LaZnSi₃ (space group I-4m2) by HSE06 hybrid DFT -> electronic density of states near the Fermi level (within about 0.2 eV) 0.298 states/eV per atom
MoNi₃ (space group I4/mmm), cell parameters taken from MoPt₃ by PBEsol+SOC -> electronic density of states near the Fermi level (within about 0.2 eV) 1.127 states/eV per atom, highest spin magnetic moment among all atomic sites 0.002 μB
Ni₂AuAg (space group Fm-3m) by rSCAN -> electronic density of states near the Fermi level (within about 0.2 eV) 1.062 states/eV per atom, average band velocity magnitude at EF 2.409 10⁵ m/s, DOS spin polarization near EF -70.62 %, highest spin magnetic moment among all atomic sites 0.354 μB
Ta₃Mo₅ (space group C2) by DFT-LDA -> electronic density of states near the Fermi level (within about 0.2 eV) 0.521 states/eV per atom